We ran WC on monoclinic Ag1 Cd1 Cu1 Ge1 Te4 (space group #5) (remark: doubtful: it includes the strain energy of another functional's geometry) and found that its energy of mixing from Cu2CdGeTe4 and Ag2CdGeTe4 in the I-42m structure is -2.960 meV/atom.
When Cu3AgCd2Ge2Te8 (space group C2) is calculated with WC (remark: doubtful: it includes the strain energy of another functional's geometry), the energy of mixing from Cu2CdGeTe4 and Ag2CdGeTe4 in the I-42m structure is -0.525 meV/atom.